Computed values

LaBi2RuO8 (Cmmm) by r²SCAN -> Bader volume averaged over La sites 19.0 Å³, Bader volume averaged over Bi sites 17.7 Å³, Bader volume averaged over Ru sites 9.4 Å³, Bader volume averaged over O sites 15.0 Å³
Ir11Zn6B6 (Pmmm) by r²SCAN -> Ir 5d PDOS at E_F (states/eV/Ir atom) 0.27, Zn 3d PDOS at E_F (states/eV/Zn atom) 0.008, B 2p PDOS at E_F (states/eV/B atom) 0.054
orthorhombic ZnCu₄Si (Cmcm) by r²SCAN -> EFG tensor eigenvalue V_zz for Zn -5.56 ×10²¹ V/m², EFG asymmetry (Zn) 0.70, Zn quadrupolar coupling magnitude 16.4 MHz, maximum zinc nuclear quadrupole resonance (NQR) frequency 4.56 MHz, EFG tensor eigenvalue V_zz for Si 2.15 ×10²¹ V/m², EFG asymmetry (Si) 0.66
orthorhombic SnTi (Pnma) by r²SCAN -> DOS at E_F 0.31 per eV per atom